At the r²SCAN with a full core hole level, an O atom (neighbours In at 2.03 Å (which has 5 O), In at 2.09 Å (6 O), In at 2.16 Å (4 O); 3.35 Å from the defect) at an O vacancy (charge 0; the missing O was bonded to 3 In and 1 Ga; nearest metals In at 1.7 Å, Ga at 1.8 Å, In at 2.4 Å, In at 2.6 Å and Zn at 3.3 Å) in amorphous InGaZnO4 of low density (5.53 g/cm³) (1 eV broadening, energy scale calibrated to ZnO's measured peak) (remark: such values missed their lab check; a learned potential made the glass) shows an onset of the O K-edge absorption (where the cross-section reaches 0.25 Mb) of 531.23 eV, a centroid of the O K-edge absorption (over 528 to 548 eV) of 538.38 eV, a peak energy of the O K-edge absorption (1st of 2 peaks) of 533.0 eV and a peak energy of the O K-edge absorption (2nd of 2 peaks) of 540.3 eV.